Computed values

r²SCAN run on CSi (#186), 4H structure, (10-10) plane under equal biaxial tensile strain, unconstrained out of plane finished: perpendicular strain ε_⊥ at an in-plane biaxial strain of 12% = -2.5 %, perpendicular strain ε_⊥ at an in-plane biaxial strain of 14% = -2.8 %
RPBE//rev-vdW-DF2 run on SiFI2(a) → SiI2(a) + F(a) on the Si-terminated (10-12) face of NbSi2 finished: activation energy from the adsorbed reactant = 0.58 eV
GGA-PBEsol run on polar orthorhombic (Pca21) HfO2, (011) film at 0% biaxial strain (remark: not checked against measurements) finished: lattice constant a = 5.228 angstrom, b-axis lattice constant = 5.018 angstrom, c = 5.041 angstrom
B2GP-PLYP-D3(BJ)//ωB97X-D3(BJ) run on gaseous HfMeCl, name: chloro(methyl)hafnium finished: E_el(S = 1) − E_el(S = 0) = 0.42 eV
ωB97M-V//ωB97X-D3(BJ) run on gaseous RhCp(CO)(PH3), name: carbonyl(cyclopentadienyl)(phosphine)rhodium finished: Rh(4d) character of the attached electron's orbital at the anion's equilibrium geometry = 38 %, C(2p) character of the attached electron's orbital at the anion's equilibrium geometry = 28 %, P(3p) character of the attached electron's orbital at the anion's equilibrium geometry = 8 %, P(3s) character of the attached electron's orbital at the anion's equilibrium geometry = 6 %, C(2s) character of the attached electron's orbital at the anion's equilibrium geometry = 5 %, Rh(5s) character of the attached electron's orbital at the anion's equilibrium geometry = 5 %
PBEsol ΔSCF on r2SCAN+rVV10 geometries run on Si(111), with one CH3 on each top Si atom finished: Si 2p3/2 binding energy (interior line, about 5 Å deep, referenced to the vacuum level, calibrated to one measured line) = 103.20 eV
r2SCAN + transition-state theory run on V_O in a-In-Ga-Zn-O (In:Ga:Zn = 5:1:6), realization no. 4 of the 162-atom cell (remark: a learned potential made the glass; not checked against measurements) finished: log₁₀ D_eff (cm² s⁻¹) at 100 °C, accounting for trapping in charge state 0, with the Fermi level at the conduction-band minimum = -19.0, log₁₀ D_eff (cm² s⁻¹) at 200 °C, accounting for trapping in charge state 0, with the Fermi level at the conduction-band minimum = -15.2, log₁₀ D_eff (cm² s⁻¹) at 300 °C, accounting for trapping in charge state 0, with the Fermi level at the conduction-band minimum = -12.7, log₁₀ D_eff (cm² s⁻¹) at 400 °C, accounting for trapping in charge state 0, with the Fermi level at the conduction-band minimum = -10.9
rev-vdW-DF2//r2SCAN+rVV10 run on GaI3 adsorbed on hydroxylated α-Al2O3(0001) with 15.3 × 10¹⁴ bridging OH per cm², undissociated, 0.73 molecules/nm² (remark: not checked against measurements; counts from the monomer, though the vapour can be largely dimers) finished: adsorption energy, negative when adsorption is favourable = -1.54 eV
GGA-PBEsol run on 4H hexagonal Ag (remark: not checked against measurements) finished: (ρ₀λ)_a, constant mean free path = 8.40 ×10⁻¹⁶ Ω m², ρ₀λ product along c (constant mean free path approximation) = 8.72 ×10⁻¹⁶ Ω m², direction-averaged ρ₀λ product (constant mean free path approximation) = 8.50 ×10⁻¹⁶ Ω m²
transition-state theory with Eckart tunneling on ωB97M-V//ωB97X-D3(BJ) run on the gas-phase reaction HfCl4 + Si(OOH)(OSiH3)3 → Hf(OOSi(OSiH3)3)Cl3 + HCl, second reactant: a molecular model of a hydroperoxide; surface modeled: silica (remark: not checked against measurements; another of the model's groups binds in the highest saddle, which may lie too low; overstated, as the saddle lies below the reactants) finished: log10 of the high-pressure-limit rate constant (cm³ molecule⁻¹ s⁻¹) at 100 °C = -12.8, log10 of the high-pressure-limit rate constant (cm³ molecule⁻¹ s⁻¹) at 200 °C = -13.5, log10 of the high-pressure-limit rate constant (cm³ molecule⁻¹ s⁻¹) at 300 °C = -14.0, log10 of the high-pressure-limit rate constant (cm³ molecule⁻¹ s⁻¹) at 400 °C = -14.3
r²SCAN run on amorphous 5:1:3 indium-gallium-zinc oxide, O atom (bonded to 3 In and 1 Zn; 2.67 Å from the defect) at an O vacancy holding two H (charge 0; as two H on metals; the missing O was bonded to 3 In and 1 Zn; nearest metals In at 1.9 Å, In at 2.5 Å, In at 2.5 Å, Zn at 2.6 Å and In at 3.6 Å) (remark: such values missed their lab check; a learned potential made the glass) finished: ¹⁷O quadrupolar coupling constant C_Q = -3.15 MHz, electric-field-gradient (EFG) asymmetry η = 0.72
BEEF-vdW on rescaled rev-vdW-DF2 geometries run on Mg_W in the outermost atomic layer of W(100) (remark: the same calculation in rev-vdW-DF2 missed its lab check on pure metals) finished: E_f(Mg_W) with respect to solid Mg and W = -1.42 eV, segregation energy relative to the equivalent site 4.6 Å below the surface (negative if this site is favored) = -3.11 eV
HSE06 (relaxed in HSE06) run on H-occupied O vacancy in amorphous In-Zn oxide with In:Zn = 1:1, averaged across sites, E_F at the CBM, relative to half the O2 and half the H2 energies (remark: a learned potential made the glass; not checked against measurements) finished: formation energy in charge state +1 = 2.60 eV
HSE run on interstitial F in amorphous In-Ga oxide (In:Ga = 1:2), at a site where it rests at charge -1 as a fluoride ion, with F bonded to Ga at 2.01 Å, In at 2.21 Å, In at 2.30 Å, Fermi level at the conduction band minimum, against ½F2 (remark: a learned potential made the glass; not checked against measurements; one site in one model; includes a lasting rearrangement of the glass) finished: formation energy in charge state -1 = -3.39 eV
transition-state theory on optB88-vdW//r2SCAN+rVV10 run on clean (0001) facet of Ru, reaction [C6H15O3Si]* + Hf(NMe2)4 → NMe2* + [C6H15O3Si]Hf(NMe2)3* (Hf(NMe2)4 = tetrakis(dimethylamido)hafnium) at a full inhibitor layer of trimethoxy(propyl)silane (bound by Si(nPr)(OMe)3 → SiC6H15O3* + ½ H2; 1.9 per nm²), 1.57 nm² supercell, gas pressure 10 Pa (remark: not checked against measurements; an unconfirmed saddle; the product can fall back, so it assumes a further step that takes 1 s; with estimated vibrations) finished: log₁₀ of the net reaction rate per surface site (s⁻¹) at 150 °C, side reactions ignored = -18.7, log₁₀ of the net reaction rate per surface site (s⁻¹) at 250 °C, side reactions ignored = -18.5, log₁₀ of the net reaction rate per surface site (s⁻¹) at 350 °C, side reactions ignored = -18.7
HSE run on wurtzite GaN (P63mc), interstitial Mo, net spin 3 μB at charge +3 and 2 μB at charge +2 (remark: such energies were too low in their lab check) finished: vertical emission energy for radiative electron capture at charge state +3 = 0.95 eV, vertical absorption energy for exciting an electron from the defect at charge +2 to the conduction band = 2.37 eV, vertical photoluminescence energy for hole capture at charge +2 = 0.84 eV, E_opt (vertical), hole photoionization to the valence band from charge +3 = 2.26 eV
r2SCAN + Boltzmann transport with a constant mean free path run on PdHg (P213), r2SCAN structure (remark: this method missed its lab check) finished: ordinary low-field Hall coefficient R_H at 295 K (negative for electrons) = -1.37 ×10⁻¹⁰ m³/C
HSE run on hafnon (HfO4Si), O-site vacancy, charge -3, spin 1/2, about Cs symmetry, nucleus: O with 1 Si at 1.63 Å and 2 Hf at 2.12 to 2.25 Å, 3.73 Å from the atom with the most spin, mean of 2 alike (remark: the state is in doubt) finished: p-orbital spin population in the atom's PAW sphere = 0.004 electrons
GGA-PBEsol run on polar orthorhombic (Pca21) ZrO2 with Lu on 6.25% of the cation sites and Nb on 6.25% of the cation sites, unstressed, a single quasi-random Zr28Lu2Nb2O64 supercell, uniform P reversal in which polar and spacer layers trade places (remark: the same calculation in r2SCAN+rVV10 missed its lab check; another path to the same state is lower; real films switch at far lower fields) finished: intrinsic coercive field for forward switching, from the steepest slope of the energy path = 14.1 MV/cm, intrinsic coercive field from the maximum slope of the switching path, backward = 14.5 MV/cm
rev-vdW-DF2 run on adsorbed AlH3(N(CH3)3) on IrAl(110) with Al/Ir termination (remark: this method missed its lab check on binding energies) finished: adsorption free energy in the harmonic approximation at 200 °C and 10 Pa = -2.35 eV, adsorption free energy in the harmonic approximation at 300 °C and 10 Pa = -2.09 eV, adsorption free energy in the harmonic approximation at 400 °C and 10 Pa = -1.84 eV
r2SCAN + SOC + Boltzmann transport with a constant mean free path run on Ge2Pt3 (#63), DFT-r2SCAN optimised structure, a_0 < c_0 < b_0 (remark: the same calculation in r2SCAN missed its lab check; a component's sign depends on the scattering that is assumed) finished: 295 K ordinary Hall coeff. (low field, B along a, − for electrons, + for holes) = -0.121 ×10⁻¹⁰ m³/C, ordinary R_H (B ∥ b, B → 0, 295 K) = -0.670 ×10⁻¹⁰ m³/C, low-field ordinary Hall coefficient R_H at 295 K for B ∥ c = -1.31 ×10⁻¹⁰ m³/C, direction-averaged initial slope dρ_H/dB of the ordinary Hall resistivity at 295 K (negative if electron-like) = -0.700 ×10⁻¹⁰ m³/C
GGA-PBEsol run on yttrium-doped Hf0.5Zr0.5O2, monoclinic P21/c polymorph, 12.5% cation-site substitution, 3.12% of O sites vacant as compensation, in-plane lattice fixed to the polar phase's (001) plane at -2% biaxial strain, most stable orientation of this phase, one Hf14Zr14Y4O62 special quasirandom structure (remark: not checked against measurements) finished: orientationally averaged static dielectric constant, clamped cell = 18.2, zero-frequency out-of-plane permittivity, strain-clamped, with the long axis along the film normal and an in-plane twofold axis = 16.2, direction-averaged optical permittivity = 5.00, smallest eigenvalue of the static ε_r tensor at zero strain change = 16.0, median principal value of the static relative permittivity tensor, constant strain = 18.7, highest principal component of the static clamped-strain permittivity = 19.9
CCSD(T)//PBE0-D3(BJ) run on gas-phase reaction GeEt4 + H2O → GeEt3(OH) + C2H6 (remark: not checked against measurements) finished: reaction enthalpy at 298 K = -49.1 kJ mol⁻¹
B3LYP-D4/C-PCM with no outer waters run on [Ga(C10H12N2O8)]⁻(aq), distorted octahedral, singlet, ligand bound by 2 amine N and 4 carboxyl O; ligand, in any protonation state: ethylenediaminetetraacetate finished: minimum Ga–O_carboxyl bond distance = 1.958 angstrom, longest Ga–O(carboxyl) bond length = 1.992 angstrom, Ga–N(amine) distance = 2.133 angstrom